DFT results

[r2SCAN] Cu3TiSe4 (P-43m): mass per unit volume = 5.16 g/cm3, formation energy with respect to competing phases = -22 meV atom⁻¹, energy of cohesion = 3.95 eV/atom, D(E_F) = 1.10 per eV per atom
[r2SCAN] Sr4OI3Br3 (P63mc): mass per unit volume = 4.57 g/cm3, formation energy with respect to competing phases = 27 meV atom⁻¹, energy of cohesion = 3.97 eV/atom